DFT results

Compound, Method, Remark, Formation energy [eV]
complex of 3-fold coordinated F with an adjacent Ti atom in HfO2 at a chemical potential offset Δμ(O) = −3 eV, "VASP (PBEsol, Makov-Payne)", Fermi level 2 eV below the conduction edge, -0.683
4-fold vacancy in ZrO2 (Δμ(O) = −2 eV), "VASP (PBEsol, Makov-Payne)", Fermi level 2 eV below the conduction edge, 2.40